| crystal | symmetry | theory | result | experiment |
|---|---|---|---|---|
| LiRuScTe | F-43m, #216 | DFT-r2SCAN | density 7.15 g cm⁻³; formation energy ΔE_cp relative to the most competing phases 345 meV atom⁻¹; atomisation energy per atom 4.16 eV per atom | - |
| Ho3Li4ScTe8 | R-3m, #166 | r2SCAN+rVV10 | cell volume per atom 27.5 A^3/atom | - |
| rubidium calcium chloride | Pnma, #62 | DFT-HSE06 | calculated smallest direct band-gap energy E_g,dir 6.97 eV; bandgap calculated with spin–orbit coupling (SOC) 6.94 eV | - |
| N4ScTi2Zr2 | C2/m, #12 | DFT-r2SCAN | density 5.78 g cm⁻³; formation energy ΔE_cp relative to the most competing phases 13 meV atom⁻¹; atomisation energy per atom 6.73 eV per atom; Fermi-level density of states 0.42 per eV per atom | - |
| ThGeO4 | I41/amd | DFT-r2SCAN | bulk modulus B_0 169 GPa | bulk modulus 166 GPa (zircon, powder, Birch-Murnaghan fit, K' = 4.0, high-pressure XRD) |
| GaP2Te4Zr4 | P2/m, #10 | DFT-r2SCAN | shear modulus G 36 GPa; modulus of elasticity in tension 84 GPa | - |
| molybdenum(VI) oxide(001) | I-42d, #122 | DFT-r2SCAN | ionization energy 8.29 eV | MoO3 (Pnma): ionisation energy 9.5 eV |
| Ba2ThTe4 | I-42d | r2SCAN+rVV10 | bulk modulus B_0 45 GPa | - |